Calculated properties

1. TiBr2I2 (Cmmm), +1.8% shear, axes [001] and [100]: SCAN (remark: doubtful) average electron effective mass 0.62 m0
2. C10H3Br2Cl2IN2 (P1), at 2 GPa: PBEsol+D3(BJ) (remark: doubtful) average electron effective mass 2.81 m0
3. TlSbF4 (C2): r²SCAN (remark: doubtful: two programs disagree under PBEsol) average electron effective mass 0.95 m0
4. Ag2AlNaCl6 (R3), at 6 GPa: GGA-PBEsol average electron effective mass 0.34 m0
5. germanium diselenide (GeSe2) (I-42d), +2.4% biaxial strain in (001), no Poisson relaxation: GGA-PBEsol average electron effective mass 0.65 m0
6. InPO (C2/m): LDA average electron effective mass 0.22 m0
7. AuCuK2C4 (P4/mmm): r²SCAN average electron effective mass 0.46 m0
8. Zr2SnSrO6 (R3), at 8 GPa: GGA-PBEsol average electron effective mass 0.70 m0
9. TaAg2LiSe4 (I-4), uniaxially strained by -4.5% along [100]: GLLB-SC (remark: doubtful) average electron effective mass 0.68 m0
10. SnGe3O8 (C2/m), +2% uniaxial strain along [100], other dimensions held: r²SCAN average electron effective mass 0.23 m0
11. VTiO4 (C2/m): r²SCAN (remark: doubtful) average electron effective mass 3.98 m0
12. SnHfPb2O6 (P4/mmm): MGGAC average electron effective mass 0.29 m0
13. Ca2SOCl2 (C2): HSE12s average electron effective mass 0.71 m0
14. ordered Hf0.75Ti0.25O2 (R-3m), at 8 GPa: GGA-PBEsol average electron effective mass 2.13 m0
15. O1-nickel dioxide: rVV10 (remark: doubtful: it relaxed to a cell whose proportions differ from the given one's by over 8%) average electron effective mass 0.74 m0
16. InLaOSe2 (P4/nmm): r²SCAN average electron effective mass 1.11 m0